Calculated properties

perovskite CrO3Sc by PBE+U → magnetization M 0.60 μB/atom
AgCu2Br3 in I-4m2 by PET-OMat-S (machine-learned potential) → volume per atom 25.6 A^3/atom
β-GaSe in P63/mmc, (0001) in-plane biaxial strain of +1.6% by PBE+D3(BJ) → relative change in the (0001) interplanar spacing -0.818 %
h-BN, under biaxial strain of +2% in the (0001) plane, other dimensions fixed by DFT (PBE) → electron effective mass 0.51 m₀
O2PbSTi in P4/mmm by DFT (PBE) → density 6.756 g/cm³, mean distance to the closest neighbouring atom 2.249 angstrom, unit-cell parameter a 3.965 angstrom, lattice parameter c 4.990 angstrom, avg. NN distance at the Ti site (4 neighbors) 1.982 angstrom
Sr2ZrSnO6 in I4/m, +2.25% biaxial strain in the (001) plane by r2SCAN meta-GGA → unit-cell parameter a 5.872 angstrom, lattice parameter c 8.173 angstrom, density 5.671 g/cm³, mean distance to the closest neighbouring atom 2.186 angstrom, shortest Zr–neighbor distance in the first coordination shell 2.057 angstrom, maximum distance from Zr to its first-shell neighbors 2.120 angstrom
As2SeS2, sheet by DFT (PBE) → unit-cell parameter a 4.649 angstrom, lattice constant b 12.33 angstrom, mean distance to the closest neighbouring atom 2.318 angstrom, thickness between the outermost atoms 2.965 angstrom
monoclinic O3W in P21/c, uniaxial strain ∥ [010]: +1% by DFT (PBEsol) → calculated minimum direct energy gap 1.264 eV; vs observed: unstrained O3W (P21/c): smallest direct gap 3.5 eV (direct optical gap, photoelectrochemical)
ZrSnO4 in Cmmm by rigid-ion Morse (force field) → volume per atom 12.4 A^3/atom
GaB6P7 in R3m by MACE-MPA-0 (machine-learned potential) → C44 62.61 GPa
NaCl-type OSr by WC (remark: doubtful: it includes the strain energy of another functional's geometry) → E − E(P63/mmc) -80.50 meV per atom
VSi4C4Sn in Imm2 by MACE-MPA-0 (machine-learned potential) → lowest optical-branch frequency at the BZ center (negative for an imaginary mode) -48.87 cm⁻¹